Task: estimate the r2SCAN+rVV10 result for a Si atom (in C3H9Si; bonded to 3 C, and to N of the surface) of the adsorbed product of the step N-H* + SiMe3(NMe2) → N-SiMe3* + HNMe2 on NH2-terminated α-cristobalite SiO2(101) (4.9 NH2/nm²) (adsorbed at an areal density of 0.61/nm²) (remark: one of several forms of this termination; the surface is metastable, as it has a lower form; the product may have lower forms).
Answer: bond length Si-C 1.87 Å, bond length Si-N (to the surface) 1.74 Å and height above the adsorbate-free surface's top heavy atom 1.5 Å